DFT-HSE06 run on monoclinic ZrO2, F_O defect, charge 0, spin 1/2, on the O site with 3 Zr at a mean 2.09 Å, about C1 symmetry, nucleus: F with 3 Zr at 2.19 to 2.28 Å and 1 O at 2.49 Å, part of the defect, 2.22 Å from the atom with the most spin (remark: in a test radical the isotropic part was over 25% off the all-electron value) finished: a_iso(¹⁹F) = 6.19 MHz, anisotropic ¹⁹F hyperfine constant b (A∥ = a + 2b) = 6.54 MHz
DFT-HSE06 run on CdPt2Sr2 in Immm, r2SCAN structure, axes a < b < c finished: ρ₀λ product along a (constant mean free path approximation) = 13.1 ×10⁻¹⁶ Ω m², ρ₀λ product along b (constant mean free path approximation) = 15.1 ×10⁻¹⁶ Ω m², ρ₀λ product along c (constant mean free path approximation) = 23.6 ×10⁻¹⁶ Ω m², resistivity times electron mean free path (same λ for all states, from the directional mean of the conductivity) = 16.2 ×10⁻¹⁶ Ω m²
LAK ΔSCF on r2SCAN geometries run on low-density amorphous InGaZnO4 (5.53 g/cm³), O atom (neighbours Ga at 1.84 Å (which has 4 O), Zn at 2.04 Å (5 O), In at 2.15 Å (5 O), In at 2.50 Å (5 O); 2.38 Å from the defect) at an O vacancy holding one H (charge +1; as H on metal; the missing O was bonded to 3 Ga and 1 Zn; nearest metals Ga at 2.1 Å, Zn at 2.2 Å, Ga at 2.4 Å, Ga at 2.5 Å and Ga at 3.1 Å) (remark: not checked against measurements; a learned potential made the glass; the structure isn't a minimum in HSE06; without the cell's charged background, about 0.2 eV higher per unit of positive charge) finished: O 1s core-level shift (CLS) from the mean O binding energy in the pristine film = 0.38 eV
r2SCAN with HSE06 band edges run on zinc-blende GaAs in F-43m, Nb on Ga's site finished: highest stable charge state = 1 e, lowest stable charge state = 0.00 e
RPBE//rev-vdW-DF2 run on CH3CH2CH2CH2 adsorbed on Ru(10-11) (remark: the same calculation in rev-vdW-DF2 missed its lab check) finished: formation energy ΔE_f with respect to gaseous CH4 and H2 = 3.13 eV
PBEsol on rescaled r2SCAN geometries run on NbAs in I4_1md, freestanding [110]-oriented nanowire, 0.8 nm in diameter,, 14 atoms per repeat, as Nb7As7 (remark: partly reconstructed from the ideal cut) finished: g(E_F), electronic density of states per atom at the Fermi level = 0.384 states/(eV atom)
r2SCAN-D4//ωB97X-D3(BJ) run on reaction YBr(g) → Y(g) + Br(g) (remark: not checked against measurements; includes a large, rough spin-orbit shift; an atom's spin-orbit lowering may be too small) finished: D_0 = 4.32 eV
DFT-r2SCAN run on amorphous In-Ga-Zn oxide (In:Ga:Zn = 1:1:4), Ga atom (neighbours O at 1.80, 1.82, 1.85 and 1.94 Å; nearest metal Zn at 2.67 Å; 3.08 Å from the defect) at an O vacancy (charge +2; the missing O was bonded to 2 Ga and 1 Zn; nearest metals Zn at 2.6 Å, Ga at 3.0 Å, Zn at 3.1 Å, Ga at 3.1 Å and In at 3.1 Å) (remark: not checked against measurements; a learned potential made the glass; includes a lasting rearrangement of the glass; without the cell's charged background, about 0.2 eV higher per unit of positive charge; with the core hole its sign may differ) finished: initial-state contribution to the Ga 1s binding energy shift from the average over Ga atoms in the defect-free film = 0.18 eV, initial-state Ga 1s core-level binding energy shift relative to the same atom in the defect-free structure = 0.24 eV